When a C atom (in C4O4W; bonded to O and W; one of 3 alike) of reacted W(CO)6 (split into C4O4W (on Rh) and 2 × CO (on Rh)) on clean Rh(111) (1.01 nm⁻² coverage) is calculated with r2SCAN ΔSCF on r2SCAN+rVV10 geometries (remark: its lab check passed, but had no case like this; other products may be lower), the C 1s XPS peak position on a Fermi-referenced binding-energy scale calibrated with one measured line is 285.36 eV.